Computed values

cubic BAs in F-43m by r²SCAN -> D_calc 5.20 g/cm³, signed distance to the hull of all other phases (positive above) 19 meV/atom, cohesive energy (E_coh) 4.63 eV/atom; vs experimental value: density = 5.22 g/cm³
cubic Y₄CoPd₃Sb₄ in P-43m by r2SCAN+rVV10 -> D_calc 7.37 g/cm³, signed distance to the hull of all other phases (positive above) 77 meV/atom, cohesive energy (E_coh) 4.99 eV/atom, density of states at the Fermi level 0.28 per eV per atom
orthorhombic ZrVSbO₇ in Pnma by r2SCAN+rVV10 -> D_calc 4.34 g/cm³, signed distance to the hull of all other phases (positive above) -8 meV/atom, cohesive energy (E_coh) 5.92 eV/atom
orthorhombic TiFeAl in Pnma by r²SCAN -> D_calc 4.96 g/cm³, signed distance to the hull of all other phases (positive above) 145 meV/atom, cohesive energy (E_coh) 4.53 eV/atom, density of states at the Fermi level 0.58 per eV per atom
FeTcO3 in P-1 by r2SCAN+U -> D_calc 6.14 g/cm³, signed distance to the hull of all other phases (positive above) 27 meV/atom
hexagonal Ni₃Sn by r²SCAN -> D_calc 9.77 g/cm³, signed distance to the hull of all other phases (positive above) 8 meV/atom, cohesive energy (E_coh) 4.43 eV/atom, density of states at the Fermi level 0.51 per eV per atom
SrSmCrRuO6 in P21 by r²SCAN -> D_calc 6.91 g/cm³, signed distance to the hull of all other phases (positive above) 37 meV/atom
monoclinic MgCdSi in Pm by r²SCAN -> D_calc 4.30 g/cm³, signed distance to the hull of all other phases (positive above) 69 meV/atom, cohesive energy (E_coh) 2.52 eV/atom, density of states at the Fermi level 0.15 per eV per atom